Calculated properties

When CuCe2CsS4 in Cmcm, orthorhombic is calculated with r²SCAN+rVV10, the magnitude of e²qQ/h at the Cu site is 12.2 MHz and the highest pure quadrupole resonance frequency of copper is 6.12 MHz.